Simulation summary

When triclinic AgZn₃InS₅ (P1) is calculated with r²SCAN, the lattice thermal conductivity along the most conductive direction at room temperature (BTE, r2SCAN) is 4.24 W/mK.
We ran r²SCAN on TmAcO3 (Pnma) (remark: 4f moments left out) and found that its magnetization M is 0.0 Bohr magnetons per atom.
When orthorhombic ordered ZnTe₀.₈S₀.₂ (Imm2) is calculated with AMSET without the carriers' screening of phonons (r2SCAN's bands fitted to HSE06's, with spin-orbit coupling), the hole mobility at 900 K (AMSET) is 18 cm²/Vs, the (S²σ)_max for hole doping (AMSET, T = 900 K) is 8.9 μW/(cm K²), the Seebeck coefficient calculated with AMSET at 900 K and a hole concentration of 10¹⁹ cm⁻³ is 386 μV/K, the ZT_max (p-type, T = 900 K, κ_ph assumed) is 0.58, the AMSET-calculated p-type mobility at 900 K along the axis with the second-highest mobility is 12 cm²/Vs and the polar optical phonon scattering rate of holes in the pure crystal at 900 K is 168.5 per ps.
When Pd5B (C2/m) is calculated with r²SCAN, the average volume per atom is 14 Å³ per atom.
We ran r²SCAN on the (02-27) surface of Y5N4 (P-3m1) and found that its surface formation energy is 1.1 J m-2.
When Bi6MoO12 (R-3) is calculated with r²SCAN, the ΔE_f is -1.5 eV atom⁻¹.
When TiV2O4 (Fd-3m) (transition: Néel) is calculated with HSE06 fit to orders, the HSE06 Weiss constant from a fit to ordered spin states is -1301 K.
We ran r²SCAN on GdRh2 (Fd-3m) and found that its average volume per atom is 18 Å³ per atom.